Computed values

RbYbO2 (R-3m)
functional: r2SCAN and HSE06
strongest IR peak position: 254 1/cm
maximum IR mode intensity: 1761 km/mol
total integrated IR intensity: 2307 km/mol
highest infrared-active longitudinal optical mode frequency: 509 1/cm

KLiSO4 (P31c)
functional: r²SCAN
αe: 3.70
polaron binding energy for electrons: 192 meV
polaron effective mass m*p (electron): 1.4 m_e
hole–LO-phonon Fröhlich coupling αh: 9.57
average LO phonon energy: 49 meV

TaO2 (I41/a), at 600 K
functional: r²SCAN
phonon thermal conductivity: 4.5 W/m·K
lattice thermal conductivity without isotope scattering: 4.5 W/m·K
polycrystalline lattice thermal conductivity (100 nm grain size): 3.5 W/m·K
lattice component of thermal diffusivity: 1.4 mm²/s
CV: 3.29 MJ/(m³ K)
anharmonic phonon line width in % of frequency (heat-capacity-weighted average): 3.9

MgPtAsO₆ (#163)
functional: r²SCAN
Mg c-axis RMS displacement at 298 K: 0.078 Å
square root of the mean-square displacement (MSD) of Mg along an axis normal to c at 298 K: 0.077 Å
Pt c-axis RMS displacement at 298 K: 0.059 Å
square root of the mean-square displacement (MSD) of Pt along an axis normal to c at 298 K: 0.048 Å
As c-axis RMS displacement at 298 K: 0.062 Å
square root of the mean-square displacement (MSD) of As along an axis normal to c at 298 K: 0.057 Å